Computed values

crystal	symmetry	functional	result	measured
orthorhombic BiCs2NdO5	No. 74	r2SCAN meta-GGA	formation energy -1.75 eV per atom	-
trigonal MnMoNiO6	No. 149	r2SCAN+U	density 5.49 g/cm³	-
Ca5Ge3	I4/mcm	r2SCAN meta-GGA	density 3.17 g/cm³; energy above competing phases 1 meV/atom; cohesive energy 3.49 eV/atom; states at Fermi level 0.20 per eV per atom	density = 3.16 g/cm³ (Cr5B3 type, single crystal, X-ray density)
trigonal Cu2LiP2U	No. 164	DFT (PBE)	largest atomic moment 2.20 μB; magnetisation 0.35 T; size of the spin polarisation at Fermi level 59 %; lead of parallel spins over the best other order 4 meV per magnetic atom	-
monoclinic B3LaO6	No. 15	r2SCAN+rVV10	formation energy -3.02 eV per atom	-
cubic Co4SnZr3	No. 229	r2SCAN meta-GGA	volume 16.1 Å³ per atom	-
Tl4InO2Br3	P-4m2	r2SCAN+rVV10	density 7.89 g/cm³; energy above competing phases 127 meV/atom; cohesive energy 3.25 eV/atom	-
CsCl-type BeCo	-	r2SCAN meta-GGA	largest atomic moment 0.52 μB; magnetisation 0.32 T; size of the spin polarisation at Fermi level 64 %	-
tetragonal Co4NbVZn2	No. 123	r2SCAN meta-GGA	largest atomic moment 1.36 μB; magnetisation 0.00 T; size of the spin polarisation at Fermi level 0.0 %	-
trigonal CuRh2	No. 164	DFT (PBE)	volume 13.5 Å³ per atom	-
tetragonal CaSe2Zn	No. 122	HSEsol	calculated band gap 2.59 eV	-
rhombohedral Ba4PbSTe4	No. 160	r2SCAN+rVV10	magnetic moment 0.00 μB per atom	-
Co3O4	I-4	r2SCAN+U	formation energy -1.04 eV per atom	Co3O4 (Fd-3m): formation enthalpy = -910 kJ/mol (298 K)
hexagonal Cl3RbV	No. 194	r2SCAN meta-GGA	density 3.12 g/cm³; cohesive energy 3.85 eV/atom	-
GdMg2Cu3	P4/mmm	r2SCAN meta-GGA	bulk modulus 70 GPa	-
tetragonal As3KMg4	No. 123	r2SCAN+rVV10	magnetic moment 0.00 μB per atom	-